Calculated properties

r2SCAN gives Pt5ZnAs in P4/mmm a plasma frequency ωp of 4.21 eV, an rms band velocity at the Fermi level of 4.82 ×10⁵ m/s, an electrical resistivity times electron MFP of 15.1 ×10⁻¹⁶ Ω m², a plasma frequency along the direction where it is lowest of 4.13 eV, a maximum plasma energy ħω_p of 4.25 eV and a product of resistivity and electron mean free path along the most favourable axis of 14.7 ×10⁻¹⁶ Ω m². r2SCAN predicts that Ca4Ag2Au in R-3m has a L* of 84, an a* of 3, a b* value of 20 and a chroma (C*ab) of 20. r2SCAN+U predicts that MgMnV5O12 in P1 has a cell volume per atom of 12.3 Å³ per atom. r2SCAN+U gives Mg2Mn3O7 in P-1 a heat of formation of -2.31 eV atom⁻¹. r2SCAN+U gives Sr4MgFe3O12 in Im-3m a mean Bader effective charge QB of Sr of 1.63 e, a mean Bader effective charge QB of Mg of 1.76 e, a mean Bader effective charge QB of Fe of 1.97 e and a mean Bader effective charge QB of O of -1.18 e. r2SCAN+rVV10 gives RbLiPtCl6 in P312 an electron mass m* in the basal (ab) plane of 8.8 m_0 and an electron mass parallel to the c-axis of 7.3 m_0. r2SCAN+rVV10 predicts that HgCdSe2 in Cm has a ΔE_hull of 19 meV/atom, a cohesive energy of 2.34 eV atom⁻¹, a density of 6.81 g/cm3 and a formation enthalpy with spin-orbit coupling of -0.476 eV atom⁻¹. r2SCAN gives YFeRuB2 in I-4m2 a shortest Fe–B distance of 2.14 Å, a shortest Ru–B distance of 2.14 Å and a shortest Y–B distance of 2.90 Å.